First-principles data

Task: estimate the r²SCAN result for Ca2Cu3ZnMn2Se8 in Cm.
Answer: maximum local magnetic moment 4.23 μB, magnetic polarization J 0.00 T, absolute value of the spin polarization at E_F 0.00 % and energetic preference for ferromagnetism over the lowest-lying alternative ordering -86.9 meV per magnetic atom

Task: estimate the r²SCAN result for Sr2ZnSiS5 in Pbca.
Answer: cell volume per atom 23.2 Å^3/atom